* Pd(100) surface carrying 19.8 adsorbed chlorine atoms per nm², with no termination before adsorption, reaction 1/2 Cl2(g) → Cl(surface), 1.21 nm² cell: RPBE//r²SCAN+rVV10 (remark: r2SCAN+rVV10 missed its lab check; a rebuilt layer, which a real surface needn't reach; its electronic state is in doubt; r2SCAN+rVV10's magnetism here may be an artefact) mean reaction energy (from zero up to this coverage) -0.72 eV, mean reaction energy (from 13.2 per nm² up to this coverage) -0.58 eV
* initially bare α-Al2O3(1-102), after replacing 8.2 O per nm² by S, reaction O(surface) + H2S(g) → S(surface) + H2O(g), 1.22 nm² cell: rev-vdW-DF2//r²SCAN+rVV10 (remark: not checked against measurements; a rebuilt layer, which a real surface needn't reach) mean reaction energy (from zero up to this coverage) 0.69 eV, mean reaction energy (from 6.6 per nm² up to this coverage) 0.79 eV
* initially bare GaN(10-10), after adsorbing 4.1 HBr per nm², reaction HBr(g) → HBr(surface, split or whole), 0.99 nm² cell: HSE06//r²SCAN+rVV10 (remark: not checked against measurements) mean reaction energy (from zero up to this coverage) -3.12 eV, mean reaction energy (from 3.0 per nm² up to this coverage) -3.15 eV
* Ge(111) whose top Ge atoms each carry one H, after 2.4 O per nm² have adsorbed, reaction 1/2 O2(g) → O(surface), 1.25 nm² cell: r²SCAN+rVV10 (remark: this method missed its lab check on metals) mean reaction energy (from zero up to this coverage) -2.57 eV, mean reaction energy (from 1.6 per nm² up to this coverage) -2.61 eV
* Ag(100) surface carrying 0.8 adsorbed oxygen atoms per nm², with no termination before adsorption, reaction O(g) → O(surface), 1.33 nm² cell: RPBE//r²SCAN+rVV10 (remark: r2SCAN+rVV10 missed its lab check) mean reaction energy (from zero up to this coverage) -3.18 eV
* 4H-SiC(000-1) slab whose top C atoms each carry one H, after adsorbing 6.1 O per nm², reaction H2O(g) → O(surface) + H2(g), 0.98 nm² cell: RPBE//r²SCAN+rVV10 (remark: r2SCAN+rVV10 missed its lab check on metals; a rebuilt layer, which a real surface needn't reach; on the hexagonally stacked one of this polytype's two terraces; this coverage is unstable against its neighbours, or a lower structure was missed) mean reaction energy (from zero up to this coverage) 0.35 eV
* Br-substituted hydroxylated rutile SnO2(110) (4.7 terminal and 4.7 bridge-bonded OH per nm², 9.3 OH per nm² replaced by Br), reaction OH(surface) + HBr(g) → Br(surface) + H2O(g), 1.29 nm² cell: r²SCAN+rVV10 (remark: not checked against measurements; sensitive to the slab's thickness) mean reaction energy (from zero up to this coverage) 0.14 eV, mean reaction energy (from 7.0 per nm² up to this coverage) 0.98 eV
* Cl-adsorbed Si(111) (θ = 7.8 Cl/nm², clean starting surface: 2×2 with adatoms and rest atoms), reaction HCl(g) → Cl(surface) + 1/2 H2(g), 1.53 nm² cell: RPBE//r²SCAN+rVV10 (remark: r2SCAN+rVV10 missed its lab check on metals; a rebuilt layer, which a real surface needn't reach) mean reaction energy (from zero up to this coverage) -1.30 eV
* Br-adsorbed GaAs(110) (θ = 11.8 Br/nm², initially adsorbate-free surface), reaction 1/2 Br2(g) → Br(surface), 1.35 nm² cell: HSE06//r²SCAN+rVV10 (remark: r2SCAN+rVV10 missed its lab check on metals; a rebuilt layer, which a real surface needn't reach) mean reaction energy (from zero up to this coverage) -1.16 eV, mean reaction energy (from 8.9 per nm² up to this coverage) -0.73 eV
* initially bare tetragonal SrTiO3(001), SrO-ended, after replacing 0.8 O per nm² by 2 Br each, reaction O(surface) + 2 HBr(g) → 2 Br(surface) + H2O(g), 1.21 nm² cell: RPBE//r²SCAN+rVV10 (remark: not checked against measurements) mean reaction energy (from zero up to this coverage) -3.57 eV
* Mo(100) surface carrying 5.1 adsorbed bromine atoms per nm², with no termination before adsorption, reaction HBr(g) → Br(surface) + 1/2 H2(g), 0.79 nm² cell: RPBE//r²SCAN+rVV10 (remark: r2SCAN+rVV10 missed its lab check; r2SCAN+rVV10's magnetism here may be an artefact) mean reaction energy (from zero up to this coverage) -2.04 eV
* Rh(111) surface carrying 8.0 adsorbed nitrogen atoms per nm², with no termination before adsorption, reaction 1/2 N2(g) → N(surface), 0.75 nm² cell: rev-vdW-DF2//r²SCAN+rVV10 (remark: r2SCAN+rVV10 missed its lab check; r2SCAN+rVV10's magnetism here may be an artefact) mean reaction energy (from zero up to this coverage) 0.00 eV, mean reaction energy (from 5.4 per nm² up to this coverage) 0.70 eV